First-principles data

1. Ga2B2As3Sb (Cm): PET-OMAD-S (machine-learned potential) VRH shear modulus G 51.08 GPa, aggregate Young's modulus Y (VRH) 127.5 GPa, Γ-point frequency of the computational cell's topmost phonon branch 610.5 cm^-1, isotropic Poisson ratio (VRH) 0.247, Vickers hardness HV from an empirical formula 7.713 GPa, polycrystalline longitudinal elastic wave velocity vl 5.215 km/s
2. Cs3 K1 S2 (P-4m2): AM05 calculated min. direct gap 2.104 eV
3. Cd1 Li1 P1 S4 (I-4): DD-RSH-CAM calculated min. direct gap 5.205 eV
4. In2Ga3N3Bi2 (R3m): r2SCAN atomic volume 19 Å³/atom
5. Cd1 Cl2 Tl2 (I4/mmm): r2SCAN ΔHf -0.7 eV/atom
6. P2 Sc1 Ta1 (R-3m): PBEsol θD^el 443.7 K
7. FrAuS (Cmcm): PBEsol (remark: doubtful) mean electronic dielectric constant ε∞ 4.992, static refractive index n(0) averaged over directions 2.234
8. N2 O1 Si2 (Cmc2_1), biaxial ε∥ = +3%, (001) plane: HSE06 calculated energy band gap 6.1 eV
9. Fe5 Pd1 Pt2 (I4/mmm): HSE06 (remark: doubtful: it relaxed to a cell whose proportions differ from the given one's by over 8%) magnetic moment 2.2 μB per atom
10. Ni1 Ru2 Y3 (P4/mmm), biaxial ε∥ = -1%, (110) plane: optB88-vdW (remark: doubtful) DOS within ~0.2 eV of EF 0.427 states/eV per atom
11. N1 Ta1 Zr3 (Pm-3m): HSE06 K0 164 GPa
12. As5 Ga1 In4 (Imm2): PBEsol VRH shear modulus G 28.81 GPa, aggregate Young's modulus Y (VRH) 74.08 GPa, isotropic Poisson ratio (VRH) 0.286, Vickers hardness HV from an empirical formula 4.350 GPa, polycrystalline longitudinal elastic wave velocity vl 4.159 km/s, transverse sound velocity vt of the polycrystalline aggregate 2.278 km/s